amorphous indium gallium zinc oxide with an atomic ratio of In:Ga:Zn = 1:3:6, Zn atom (with a share of the trapped electrons; neighbours O at 1.94, 2.00 and 2.03 Å; nearest metal Zn at 2.45 Å; 1.77 Å from the defect) at an O vacancy (charge 0; the missing O was bonded to 4 Zn; nearest metals Zn at 1.6 Å, Zn at 1.8 Å, Zn at 1.8 Å, Zn at 2.9 Å and Zn at 3.1 Å) by LAK ΔSCF on r²SCAN geometries (remark: not checked against measurements; a learned potential made the glass) -> Zn 2p XPS binding energy shift vs. the mean over Zn atoms in the defect-free film -0.28 eV
non-crystalline In-Zn oxide of metal composition In:Zn = 2:1, Zn atom (neighbours O at 1.92, 1.95, 1.97 and 2.13 Å; nearest metal Zn at 2.69 Å; 2.83 Å from the defect) at interstitial H (charge +1; as a hydroxyl; nearest metals In at 2.7 Å, In at 2.8 Å, Zn at 2.8 Å, In at 2.9 Å and In at 3.1 Å) by HSE06 ΔSCF on r²SCAN geometries (remark: not checked against measurements; a learned potential made the glass; without the cell's charged background, about 0.2 eV higher per unit of positive charge) -> Zn 2p XPS binding energy shift vs. the mean over Zn atoms in the defect-free film 0.45 eV
non-crystalline Ga-Zn oxide of metal composition Ga:Zn = 2:1, Zn atom (with a share of the trapped electrons; neighbours O at 1.92 and 2.06 Å; nearest metal Zn at 2.42 Å; 1.62 Å from the defect) at an O vacancy (charge 0; the missing O was bonded to 2 Ga and 2 Zn; nearest metals Zn at 1.6 Å, Zn at 1.6 Å, Ga at 1.9 Å, Ga at 2.5 Å and Ga at 3.5 Å) by LAK ΔSCF on r²SCAN geometries (remark: not checked against measurements; a learned potential made the glass) -> Zn 2p XPS binding energy shift vs. the mean over Zn atoms in the defect-free film 0.80 eV
amorphous In-Ga-Zn oxide (In:Ga:Zn = 1:1:4), Zn atom (neighbours O at 1.91, 1.98, 2.07, 2.07 and 2.19 Å; nearest metal Zn at 2.83 Å), defect-free, quenched sample 6 by HSE06 ΔSCF on r²SCAN geometries (remark: not checked against measurements; a learned potential made the glass) -> Zn 2p XPS binding energy shift vs. the mean over Zn atoms in the defect-free film -0.58 eV